optB88-vdW//rev-vdW-DF2 run on the reaction HCHO* → HCO* + H* on Ru(0001) precovered with 1.3 cod per nm², 1.59 nm² cell, cod: 1,5-cyclooctadiene (remark: the same calculation in rev-vdW-DF2 missed its lab check on clean surfaces' barriers; any barrier to entering the layer is left out) finished: energy of the transition state relative to the gas-phase reactant = -1.04 eV